MgMoN2 in P63/mmc, +1% uniaxial strain along [0001]; AM05; calculated band gap 0.82 eV
orthorhombic V5W3 in No. 65; HSEsol; calculated band gap 0.00 eV
rhombohedral NaBiSe2 in No. 160; DFT-HSE06; calculated band gap 1.44 eV
tetragonal Ga4P2AsSb in No. 115, fixed In4P2AsSb cell; DFT-HSE06; calculated band gap 0.00 eV
rhombohedral YCu2Al in No. 166; DFT-r2SCAN; calculated band gap 0.00 eV
Si4C3Ge in P-43m, -1.5% biaxial strain in the (001) plane; DFT-HSE06; calculated band gap 0.00 eV
monoclinic La4S2TeSeH4 in No. 12, (010) biaxial strain, ε = +0.75%; DFT-HSE06; calculated band gap 2.77 eV
trigonal Hf2ZrSe3Te3 in No. 157; DFT (LDA); calculated band gap 0.00 eV
cubic LaNi4Ag in No. 216; DFT-HSE06; calculated band gap 0.00 eV
cubic Ba2HfZrO6 in No. 225, -3% biaxial (001) strain at constant perpendicular cell length; DFT-HSE06; calculated band gap 4.97 eV
monoclinic K2TeS3 in No. 9; DFT-HSE06; calculated band gap 3.19 eV
orthorhombic MgGeZn2O4 in No. 25; DFT (LDA); calculated band gap 1.61 eV
trigonal GaBAs2 in No. 156, +2.4% biaxial (0001) strain at constant perpendicular cell length; DFT-HSE06; calculated band gap 0.67 eV
InGa5P5Sb in P3m1; DFT-HSE06; calculated band gap 0.45 eV
rhombohedral Tl6WO12 in No. 148, fixed Sc6WO12 cell; DD-RSH-CAM; calculated band gap 2.85 eV
orthorhombic K2Ag4BiAs in No. 25; DFT-HSE06; calculated band gap 0.00 eV